Computed values

HfF3(ads) on HfSi(210) (Si-term., b < c < a)
functional: r2SCAN+rVV10//rev-vdW-DF2
remark: the same calculation in rev-vdW-DF2 missed its lab check
adsorption energy ΔE_ads (exothermic negative): -3.57 eV
energy of formation from Hf(s), HF(g) and H2(g): -6.92 eV

Ir(C2H4)2(acac) adsorbed on Ir(211) precovered with 2.2 Si per nm², 1.82 nm² cell, acac: acetylacetonate
functional: rev-vdW-DF2
remark: this method missed its lab check on clean surfaces; an adsorbed state may be short-lived
adsorption energy ΔE_ads (exothermic negative): -3.62 eV

CH3CH(CH3)CH3/D0_23-ZrAl3(110) (Al-terminated)
functional: rev-vdW-DF2
remark: this method missed its lab check
adsorption energy ΔE_ads (exothermic negative): -0.36 eV
E_f (vs. CH4(g), H2(g)): 1.54 eV

XeF2 adsorbed on fluorinated anatase TiO2(101), with 5.2 terminal F and 5.2 bridging F per nm², coverage 0.86 per nm², intact
functional: rev-vdW-DF2//r2SCAN+rVV10
remark: not checked against measurements
adsorbate binding energy E_b (more negative = stronger binding): -0.24 eV

HCOOH on Ru(0001) with 5.9 preadsorbed O atoms per nm², slab cell with a surface area of 1.02 nm²
functional: RPBE//rev-vdW-DF2
remark: the same calculation in rev-vdW-DF2 missed its lab check on clean surfaces
adsorption energy ΔE_ads (exothermic negative): -0.26 eV
change in adsorption energy relative to the clean surface (positive = weaker binding): -0.07 eV

SiCl4 adsorbed on Si-terminated tetragonal WSi2(112) precovered with 4.0 N(CH3)2 per nm², 1.24 nm² cell
functional: optB88-vdW//rev-vdW-DF2
remark: the same calculation in rev-vdW-DF2 missed its lab check on clean surfaces
adsorption energy ΔE_ads (exothermic negative): -0.52 eV
change in adsorption energy relative to the clean surface (positive = weaker binding): 0.00 eV

O2/Rh(211) with 1.7 acac nm⁻² preadsorbed, 1.78 nm² cell, acac: acetylacetonate
functional: r2SCAN+rVV10//rev-vdW-DF2
remark: the same calculation in rev-vdW-DF2 missed its lab check on clean surfaces; an adsorbed state may be short-lived; the slab's lower magnetic state isn't used
adsorption energy ΔE_ads (exothermic negative): -2.19 eV

CF2 on fluorinated α-Al2O3(0001) with a terminal F coverage of 5.1 nm⁻² and a bridging F coverage of 5.1 nm⁻², not dissociated, surface concentration 0.73E14 cm-2
functional: ωB97M-V//r2SCAN+rVV10
remark: not checked against measurements
adsorbate binding energy E_b (more negative = stronger binding): -0.93 eV